First-principles data

a parallel bilayer of MoSi2N4 midway between AbBcBbA BcCaCcB and AbBcBbA CaAbAaC stacking (under a vertical pressure of 8 GPa, sites lettered from the bottom, anions in capitals) was studied in DFT (LDA) (remark: not checked against measurements), where its energy (enthalpy) relative to AbBcBbA BcCaCcB stacking equals 38.96 meV per unit cell and its interlayer spacing between the facing atomic planes equals 2.614 Å. parallel bilayer WSi<sub>2</sub>N<sub>4</sub> at the midpoint between the AbBcBbA BcCaCcB and AbBcBbA CaAbAaC stackings (under a vertical pressure of 2 GPa, sites lettered from the bottom, anions in capitals) was studied in r²SCAN+rVV10 (remark: not checked against measurements), where its energy (enthalpy) relative to AbBcBbA BcCaCcB stacking equals 19.69 meV per unit cell and its interlayer spacing between the facing atomic planes equals 2.916 Å.